First-principles data

underdense amorphous InGaZnO4 of density 4.75 g/cm³, 12 O atoms (those within 4 Å of the defect) at an O vacancy (charge +2; the missing O was bonded to 2 In and 1 Ga; nearest metals Ga at 1.7 Å, In at 2.5 Å, In at 2.7 Å, Zn at 3.1 Å and In at 3.4 Å)
functional: DFT-r2SCAN
remark: not checked against measurements; a learned potential made the glass; without the cell's charged background, about 0.2 eV higher per unit of positive charge
mean initial-state O 1s binding-energy shift (relative to the same atoms without the defect): 0.21 eV